Simulation summary

rVV10 run on orthorhombic Bi₂S₃ (remark: without LO-TO splitting) finished: highest zone-center phonon = 279 cm-1
DFT-r2SCAN run on trigonal In₄Al₂PSb₅ (space group P3m1), -1.5% biaxial strain parallel to (0001) finished: energy relative to the unstrained cell = 4.774 meV/atom, mean in-plane stress, positive in tension = -1.657 GPa
DFT-HSE06 run on trigonal MgZn₂Te₃ (space group P3m1) finished: computed smallest direct gap = 2.250 eV
GW (G₀W₀@r2SCAN) run on trigonal In₂Ga₂PAs₃ (space group P3m1) finished: computed band gap = 0.54 eV